When a pair made of an O vacancy and a F substitutional on O (V_O–F_O) in rutile germanium dioxide (P42/mnm, no. 136) (charge 0, spin 1/2, about C2v symmetry, nucleus: O with 3 Ge at 1.88 to 1.89 Å, 4.37 Å from the atom with the most spin, mean of 4 alike) is calculated with HSE06 hybrid DFT, the integrated p spin density inside the atomic PAW sphere is 0.003 electrons.

When a pair made of H at an interstitial site and As on the Ga site (H_i–As_Ga) in zinc-blende gallium arsenide (F-43m, no. 216) (charge 0, spin 1/2, about C3v symmetry, nucleus: As with 3 Ga at 2.43 Å, 4.06 Å from the atom with the most spin) is calculated with PBEsol on HSE06 geometries (remark: this charge is never the stable one), the local spin population from Voronoi analysis is 0.074 electrons.

We ran r2SCAN+rVV10 on orthorhombic antipolar Hf0.5Zr0.5O2 (space group No. 61, Pbca) containing yttrium on 12.5% of its cation sites and charge-balancing oxygen vacancies on 3.12% of its O sites (in-plane cell vectors of the polar phase's (001) plane scaled by 0% biaxial strain, own orientation of lowest energy, one special quasi-random Hf14Zr14Y4O62 cell) and found that its Q_Bader(Y), mean is 2.25 e, its Q_Bader(Hf), mean is 2.72 e, its Q_Bader(Zr), mean is 2.68 e and its Q_Bader(O), mean is -1.36 e.

We ran PBEsol ΔSCF on r2SCAN geometries on a pair made of a Sn substitutional on Hf and an In substitutional on Hf (Sn_Hf–In_Hf) in monoclinic hafnium oxide (P21/c, no. 14) (charge -1, atom: Sn with 7 O at 2.04 to 2.43 Å, part of the defect) (remark: such values missed their lab check, which had only other elements) and found that its Sn 3d core-level shift with respect to Sn_Hf in the 0 charge state is -0.22 eV.

When S on O's site next to interstitial Na in α-quartz SiO2 (P3221) (in its lowest form at each charge) is calculated with DD-r2SCAN (remark: depends on the cell's size; not checked against measurements), the pressure coefficient of ε(0/-1) − EV is 12 meV/GPa and the ∂(E_CBM − ε(0/-1))/∂P is 117 meV/GPa.

When Mo at an interstitial site (Mo_i) in corundum (alumina) (charge +2, spin 1, about S6 symmetry, nucleus: Al with 6 O at 1.81 to 2.03 Å, 2.88 Å from the atom with the most spin, mean of 6 alike) is calculated with r2SCAN on HSE06 geometries (remark: the isotropic part lacks core polarization), the ²⁷Al isotropic hyperfine coupling constant is 3.62 MHz and the ²⁷Al dipolar hyperfine coupling b (A∥ = a_iso + 2b) is 0.69 MHz.

When an Al atom (in C4H10AlO; bonded to O and C, and to 3 O of the surface) of the adsorbed product of the step O-H* + AlMe2(OiPr) → O-AlMe(OiPr)* + CH4 on hydroxylated monoclinic ZrO2(001) surface (7.5 bridging OH/nm²) (at a coverage of 0.93/nm²) is calculated with r2SCAN ΔSCF on r2SCAN+rVV10 geometries (remark: its lab check passed, but had no case like this; its calibration, in a metal, may not carry over; the product may have lower forms), the Al 2p3/2 core-level binding energy (CLBE, from the surface's pre-adsorption vacuum level, aligned to one measured peak) is 78.35 eV.

When the reaction Al(C2H5)2(dmap)* → Al(C2H5)2* + dmap* on Al/Cu-terminated θ-CuAl2(101) (dmap: 1-dimethylamino-2-propoxide) is calculated with r2SCAN+rVV10//rev-vdW-DF2 (remark: this method puts whole depositions too far uphill), the reaction energy with each species adsorbed separately is 0.23 eV.

We ran LAK ΔSCF on r2SCAN geometries on the nearest metal to an H on metal at an O vacancy holding two H (charge +2) in Ga-Zn-O in the amorphous phase (Ga:Zn at. ratio 1:5) (remark: not checked against measurements; a learned potential made the glass; some sites include a lasting rearrangement of the glass) and found that its 1σ spread of the Ga 2p core-level binding-energy shift over 4 sites where that atom is Ga is 0.14 eV.

When a pair made of an Y substitutional on Hf and a F substitutional on O (Y_Hf–F_O) in ordered Hf0.5Zr0.5O2 (Pc, no. 7) (-2 charge state, polar o-phase, Hf and Zr ordered on alternate (001) planes, O site with O–Zr = 2.04–2.16 Å (×2) and O–Hf = 2.13 Å (×1)) is calculated with r2SCAN meta-GGA, the atoms-in-molecules (AIM) charge of one hafnium atom 5.3 Å from the defect's center is 2.37 e and the atoms-in-molecules (AIM) charge of one zirconium atom 5.7 Å from the defect's center is 2.55 e.

We ran optB88-vdW//rev-vdW-DF2 on H abstraction from HCOOH* forming COOH* and H* on Rh(111) functionalized with 1.9 acac per nm² (1.57 nm² cell, acac: acetylacetonate) (remark: not checked against measurements) and found that its reaction energy with each species adsorbed separately is -0.70 eV.

When an O atom (bonded to 3 Ga; 3.86 Å from the defect) (the lower in coupling of 2 such) at an O vacancy (charge 0; the missing O was bonded to 3 Ga; nearest metals Ga at 1.5 Å, Ga at 1.7 Å, Ga at 2.9 Å, Ga at 3.0 Å and Zn at 3.5 Å) in amorphous Ga-Zn oxide (Ga:Zn = 5:1) is calculated with r2SCAN meta-GGA (remark: such values missed their lab check; a learned potential made the glass), the ¹⁷O C_Q is 4.70 MHz and the quadrupole asymmetry parameter η is 0.74.

When a pair made of F at an interstitial site and a Li substitutional on Zn (F_i–Li_Zn) in IGZO (P2/m, no. 10) (Ga and Zn ordered in rows, charge +1, spin 3/2, about C1 symmetry, nucleus: O with 2 Ga at 1.85 to 2.10 Å, 3.9 Å from the atom with the most spin) is calculated with HSE06 hybrid DFT, the ¹⁷O HFC principal value Aii (lowest in magnitude) is 15.9 MHz, the intermediate-magnitude principal value of the ¹⁷O hyperfine tensor is 16.3 MHz, the ¹⁷O A-tensor eigenvalue of largest magnitude is -81.3 MHz and the core contribution to the ¹⁷O Fermi contact term is 28.2 MHz.

When a Be substitutional on Ge (Be_Ge) in orthorhombic germanium selenide is calculated with HSE06 hybrid DFT, the single stable charge state of the dopant is 0.00 e.

When a Ta atom (bonded to 2 O at 1.93 to 2.30 Å and 4 N at 2.13 to 2.31 Å; bonded to the added O; in the electrode's outer plane) at O on N's site (in the electrode's outer plane) in a stack of TaN(001)/a-SiO2/TaN(001) MIM structure with 4.0 added oxygen atoms per nm² is calculated with LAK ΔSCF on r2SCAN geometries (remark: atoms' shifts narrowly missed their lab check; one small model of the interface), the ΔBE (Ta 4f, Fermi-referenced solid minus vacuum-referenced TaF5 gas) is -11.05 eV and the ΔBE of Ta 4f (reference: mean line inside the electrode, defect absent) is 0.68 eV.

We ran HSE06 hybrid DFT on a pair made of an Y substitutional on Al and a Hf substitutional on Al (Y_Al–Hf_Al) in w-aluminum nitride (charge -1, spin 1, about Cs symmetry, nucleus: Y with 5 N at 2.18 to 2.97 Å, part of the defect, 2.92 Å from the atom with the most spin) (remark: hardly checked against measurements for such a metal; the orbital term is left out, and may be large; the isotropic part lacks core polarization) and found that its ⁸⁹Y principal hyperfine coupling constant (smallest in magnitude) is -12.8 MHz, its intermediate-magnitude principal component of A(⁸⁹Y) is -13.6 MHz and its ⁸⁹Y HFC principal value (largest in magnitude) is -23.7 MHz.

We ran ωB97M(2) with measured sublimation enthalpies and rev-vdW-DF2's formation energy of the solid on the reaction Ti(N(CH3)2)4(g) + 2 SiH3Cl(g) → TiSi2(s) + 2 HN(CH3)2(g) + 2 CH3NCH2(g) + 2 H2(g) + 2 HCl(g) (remark: the same calculation in ωB97M-V missed its lab check) and found that its 298 K reaction enthalpy is 3.06 eV.

We ran r2SCAN meta-GGA on S at the Ir(111)/N-terminated wurtzite AlN(000-1) coincidence interface (one impurity atom per 0.77 nm², near-coincidence match of 4:3 surface cells, in-plane rotation 30°, misfit accommodated by straining AlN 1% and 1%) (remark: this method missed its lab check; an idealized interface, with no sites tried inside the AlN; the fracture surfaces are metastable) and found that its change in ideal work of separation per segregant atom, Rice-Wang thermodynamic model, segregant on the Ir fracture surface (negative if embrittling) is -3.40 eV and its change in work of separation per area for cleavage that leaves the solute on iridium is -0.71 J/m².

When the SiH3CH3 adsorbate on a tetragonal WSi2(112) slab with Si termination and a pre-existing F adlayer of 16.9 atoms nm⁻² (1.24 nm² surface supercell) is calculated with RPBE//rev-vdW-DF2 (remark: the same calculation in rev-vdW-DF2 missed its lab check on clean surfaces; the surface itself rearranges; the layer rearranges into a lower form than its reference; the layer has a lower arrangement that the search missed; may include a further rebuilding of the surface), the chemisorption or physisorption energy (negative if bound) is 0.20 eV and the E_ads − E_ads(clean surface), positive if weaker is 0.05 eV.

We ran r2SCAN meta-GGA on an In atom (bonded to 5 O; 2.71 Å from the defect) at interstitial H (charge -1; as H on metal; nearest metals Zn at 1.6 Å, Zn at 2.4 Å, In at 2.7 Å, In at 3.3 Å and In at 3.4 Å) in In-Zn-O in the amorphous phase (In:Zn at. ratio 2:1) (remark: not checked against measurements; a learned potential made the glass; usually not the lowest form at this charge; without the cell's charged background, about 0.2 eV higher per unit of positive charge; with the core hole its sign may differ) and found that its initial-state indium 1s core-electron binding energy minus its mean value in the film without defects is -0.07 eV and its change in the atom's initial-state In 1s binding energy on introducing the defect is -0.08 eV.

When the ligand transfer F* + Al(CH3)3 → CH3* + AlF(CH3)2, which hands CH3 to a top In atom (originally bonded to 3 O and 3 F; already with 2 CH3 in place of as many F; already 2.7 Å from its original site) on surface-fluorinated bixbyite In2O3(111) (F coverage: 3.4 atoms/nm²) (surface unit cell of 1.78 nm²) is calculated with RPBE//r2SCAN+rVV10 (remark: r2SCAN+rVV10 missed its lab check on barriers; a higher saddle may lie on the way; other bonds change too; the reagent may bind far more strongly at the surface's O), the overall activation barrier including product desorption (maximum energy increase from any state to a subsequent one) is 1.45 eV.

We ran HSE06 on r2SCAN geometries on an H atom (neighbours Zn at 1.55 Å (which has 3 O), Zn at 2.20 Å (4 O); nearest O at 2.52 and 2.54 Å) at interstitial H (charge -1; as H on metal; nearest metals Zn at 1.6 Å, Zn at 2.2 Å, Zn at 2.4 Å, Zn at 2.8 Å and Ga at 2.8 Å) in Ga-Zn-O in the amorphous phase (Ga:Zn at. ratio 1:1) (remark: such values missed their lab check, which had only other elements; a learned potential made the glass; usually not the lowest form at this charge; includes a lasting rearrangement of the glass) and found that its ²H C_Q is 0.074 MHz and its quadrupole asymmetry parameter η is 0.04.

We ran r2SCAN meta-GGA on an O atom (bonded to 2 In and 2 Zn; 3.05 Å from the defect) at an O vacancy holding one H (charge +1; as H on metal; the missing O was bonded to 4 In; nearest metals In at 2.1 Å, In at 2.2 Å, In at 2.4 Å, In at 2.7 Å and Zn at 3.0 Å) in amorphous multicomponent oxide with In, Ga and Zn cations in a mole ratio of 2:1:3 (remark: such values missed their lab check; a learned potential made the glass; the sign means little, as η is near 1) and found that its ¹⁷O C_Q is 2.56 MHz and its quadrupole asymmetry parameter η is 0.92.

We ran r2SCAN meta-GGA on a Ge substitutional on Al (Ge_Al) in ordered In0.25Al0.75As (P-43m, no. 215) (ordered alloy) (remark: this charge state isn't settled) and found that its nearest-neighbour Ge–As distance, charge state 0 is 2.55 Å, its off-center distance of the Ge dopant, charge state 0 is 0.00 Å, its nearest-neighbour Ge–As distance, charge state -1 is 2.63 Å and its off-center distance of the Ge dopant, charge state -1 is 0.02 Å.